Q: What does r²SCAN molecular dynamics give for the recoil ejection of F from the surface of F-passivated Si(111) (one F per top-layer Si) (kick along the outward normal to the F atom, which has 1 F-Si bond to the surface and is outermost, 1.15 nm² cell at 0 K, one trajectory after a recoil of 6.78 eV)?
A: The force pulling the F atom back toward the surface at 6.83 fs is 4.33 eV/Å, the force pulling the F atom back toward the surface at 15.27 fs is 3.20 eV/Å, the force pulling the F atom back toward the surface at 24.36 fs is 2.01 eV/Å, the force pulling the F atom back toward the surface at 38.66 fs is 1.00 eV/Å and the force pulling the F atom back toward the surface at 57.01 fs is 0.35 eV/Å.